Y2ScAlO6 [R-3] by SevenNet-l3i5 (machine-learned potential) -> lowest zone-center optical phonon frequency (negative if imaginary) 105.1 cm⁻¹
LiMoN₂ [R3̄m] by DFT-PBEsol -> mean density of states in a window of roughly ±0.2 eV centred on EF 0.506 states/eV per atom, Fermi velocity averaged over the Fermi surface 3.712 10⁵ m/s
Rb₂Ge₂Br₃I₃ [Pmmm], under an applied pressure of 1.5 GPa by DFT-PBE (remark: doubtful: the gap is so narrow that the bands may be crossed or inverted) -> calculated minimum direct band gap 0.120 eV
wurtzite aluminum antimonide, ε_biax = -0.5% in the (0001) plane by HSE06@PBE -> calculated energy gap 1.57 eV; vs experiment: unstrained AlSb (phase not stated): band gap 1.6 eV (indirect, conduction minimum at X)